First-principles data

IrSi deposition on the Si-terminated (011) face of IrSi (indexed with b < a < c) by thermal ALD with successive exposures to IrCl3 and SiH4, doses: 10 Pa for 2 s then 100 Pa for 10 s, with 5 s purges by a mean-field microkinetic model on RPBE//rev-vdW-DF2 (worse than guessing on published processes) (remark: this model missed its lab check; growth from the precursor alone may be false; some by-products' volatility is assumed; saturation is unsure, as dense layers rebuild the surface; unlimited, CVD-like growth from an endless supply of gas, off the film's composition; not yet steady) => net GPC (Ir, 100 °C) 0.39 atoms/nm², net GPC (Si, 100 °C) 0.00 atoms/nm²
wurtzite GaN with Sc on 33.3% of the cation sites, stress-free, one quasi-random Ga32Sc16N48 cell by LDA (remark: not checked against measurements) => electromechanical coupling factor kt² 10.7 %
the gas-phase dissociative ionization e⁻ + WCl5(OH) → WCl5⁺ + OH + 2 e⁻ by PBE0-D3(BJ)//ωB97X-D3(BJ) (remark: not checked against measurements) => thermochemical threshold Eth(0 K) 11.38 eV
polar Pca2₁ ZrO2 containing Sr on 3.12% of cation sites together with compensating O-site vacancies on 1.56% of O sites, (001) film with εxx = εyy = -2% in the film plane, one Zr31SrO63 SQS supercell, homogeneous reversal via space group Pbcm, O atoms traversing the cation planes by r²SCAN+rVV10 => mean anion–cation relative displacement 0.674 angstrom, effective charge per anion over the polarisation reversal path -1.96 e
cubic W (tungsten) (space group Im-3m, No. 229), F_i at the pure screw dislocation, b = (1/2)⟨111⟩,, 1/2⟨111⟩ dislocation, line along ⟨111⟩, one defect every 8.2 Å along the dislocation by GGA-PBEsol => shortest interatomic distance to F in the bulk crystal 2 angstrom, Löwdin charge of F in the bulk -0.26 e
CH3N adsorbate on Mo(111) by optB88-vdW//rev-vdW-DF2 (remark: the same calculation in rev-vdW-DF2 missed its lab check) => formation energy w.r.t. CH4(g) + NH3(g) + H2(g) -0.08 eV
TiSi2 (space group Fddd), P trapped at a vacancy of Si, P next to 5 Ti and 9 Si by r²SCAN => P vibrational energy ħω (lowest of three modes, frozen host lattice) 28 meV, intermediate ħω of the three localized P modes in a rigid host lattice 30 meV, highest of the three localised-mode energies of phosphorus (frozen host) 39 meV
bare AlN(10-10), C atom (in C4H12NSi; bonded to 3 H and Si; one of 2 alike) of reacted SiMe3(NMe2) (split into C4H12NSi (on Al and N) and CH3 (on Al)), coverage 1.08 per nm² by PBEsol ΔSCF on r²SCAN+rVV10 geometries (remark: its lab check passed, but had no case like this; other products may be lower) => C 1s BE (vs. E_vac of the adsorbate-free surface, one-point calibration to experiment) 289.21 eV
cubic Cu (copper) (space group Fm-3m, No. 225), vacancy-trapped fluorine by r²SCAN+rVV10 on rescaled r²SCAN geometries (remark: not checked against measurements; it has a very soft mode at the vacancy, so its vibrations are rough) => log10 of the vacancy concentration per host atom required to trap 50% of the F at 100 °C -32.5, log10 of the vacancy concentration per host atom required to trap 50% of the F at 400 °C -18.9, log10 of the vacancy concentration per host atom required to trap 50% of the F at 800 °C -12.7
gas-phase reaction AsEt3 → AsHEt2 + C2H4 by CCSD(T)//PBE0-D3(BJ) (remark: not checked against measurements) => molar enthalpy of reaction, Δ_rH_m, at 298 K 108.0 kJ/mol
bare ruthenium(0001), reaction [C2H5S]* + HfCl4 → Cl* + [C2H5S]HfCl3 at a full inhibitor layer of ethanethiol (bound by EtSH → C2H5S* + ½ H2; 6.3 per nm²), less one molecule per cell,, surface cell area 1.57 nm², p = 10 Pa by transition-state theory on r²SCAN+rVV10 (remark: not checked against measurements; no saddle was found; the products lie above the transition state; with estimated vibrations) => log10 of the site-normalised net rate (s⁻¹) at 150 °C, parallel reactions not considered -10.1, log10 of the site-normalised net rate (s⁻¹) at 250 °C, parallel reactions not considered -7.0, log10 of the site-normalised net rate (s⁻¹) at 350 °C, parallel reactions not considered -5.0
bare Si(100), with buckled dimers (p(2×2)), surface Si atom (bonded to 3 Si, and to Si of the adsorbate; 0.3 Å below the adsorbate-free surface's top heavy atom) beside reacted SiH4 (split into SiH3 (on Si) and H (on Si)), coverage 0.85 per nm² by r²SCAN ΔSCF on r²SCAN+rVV10 geometries (remark: its lab check passed, but had no case like this; other products may be lower) => Si 2p3/2 BE (vs. E_vac of the adsorbate-free surface, one-point calibration to experiment) 104.43 eV, Si 2p3/2 binding energy shift relative to the substrate peak 0.19 eV, initial-state contribution to the Si 2p3/2 core-level shift relative to the substrate peak 0.10 eV, final-state relaxation term in BE(Si 2p3/2) − BE(substrate Si 2p3/2) 0.09 eV